Calculations on HCl adsorbed at the bare (001) facet of anatase-phase TiO2 (coverage 0.78 per nm², intact) with RPBE-D3//r²SCAN+rVV10 (remark: not checked against measurements; the real surface's reconstruction is left out; at best metastable, as a reacted form is lower in r2SCAN+rVV10; a bond of the surface opens) yield an E_ads (negative for stable adsorption) of -0.34 eV.

With r²SCAN+rVV10, we obtain for a freestanding MgO thin film with (110) surfaces and 12 cation layers derived from the Fm-3m rocksalt structure (bare) (remark: not checked against measurements) a surface stress σs parallel to the 2.96 Å side of the cell (+ tensile, − compressive) of -4.77 N/m, a surface stress τ transverse to the 2.96 Å unit-cell edge (τ > 0 tensile) of 6.93 N/m and a magnitude of the surface shear stress along the 2.96 Å cell edge of 0.00 N/m.

Calculations on an interstitial F atom (F_i) in Cu (space group Fm-3m) (under 1 bar of F2, if no compound forms) with r²SCAN+rVV10 on rescaled r²SCAN geometries (remark: not checked against measurements) yield a log10 of the fluorine solubility (atoms per host atom) at 100 °C of -7.7, a log10 of the fluorine solubility (atoms per host atom) at 400 °C of -6.0 and a log10 of the fluorine solubility (atoms per host atom) at 800 °C of -5.2.

Calculations on one impact of a neutral 15 eV Ar atom on bare m-HfO2(-111) surface (incident along the normal, aimed at a point 0.1 Å from the middle of the widest gap between the top atoms, on a line that passes 0.30 Å from O 2.0 Å below the top and 1.78 Å from Hf 1.5 Å below the top, slab at 0 K, depths below the host's highest atom, negative above it) with r²SCAN molecular dynamics (remark: one trajectory, not a mean) yield a PE gain (t = 1.3 fs) of -0.04 eV, a PE gain (t = 8.9 fs) of 0.00 eV, a PE gain (t = 16.6 fs) of 0.35 eV, a PE gain (t = 24.4 fs) of 1.59 eV, a PE gain (t = 33 fs) of 5.16 eV and a PE gain (t = 42.1 fs) of 10.25 eV.

With r²SCAN+rVV10, we obtain for single Au atom on free-standing ML 1H-WSe2 with a pair of nearest-neighbour vacant Se columns (where it lands, in a periodic sheet of 77 atoms) an E_HOMO vs. vacuum level on the side with the atom of -4.93 eV and an E_LUMO − E_vac (atom side) of -4.51 eV.

Calculations on CH3CH2OH_ads on molybdenum (110) with r²SCAN+rVV10//rev-vdW-DF2 (remark: the same calculation in rev-vdW-DF2 missed its lab check) yield an adsorption energy (negative values indicate binding) of -1.08 eV and a formation energy w.r.t. CH4(g) + H2O(g) + H2(g) of 0.77 eV.

Calculations on H interstitial in an amorphous Ga-Zn mixed oxide (Ga:Zn = 1:1 by moles of metal) (162-atom sample no. 5, Fermi level at the conduction band minimum, against ½H2) with r2SCAN (remark: a learned potential made the glass; not checked against measurements) yield a minimum formation energy among the sites for charge +1 of -0.56 eV, a defect formation energy at the lowest-energy site (q = -1, only the hydride counted for q = -1) of 0.38 eV and a ΔEf of OH adjacent to two trapped electrons at its lowest-energy site (q = -1) of 0.15 eV.

Calculations on Nb in place of one Ni atom 0.7 Å below the Si-terminated NiSi2(111) surface with rev-vdW-DF2 (remark: this method missed its lab check on pure metals) yield a Nb-on-Ni substitutional formation energy E_form with chemical potentials from the elemental solids (Ni ferromagnetic) of 1.50 eV.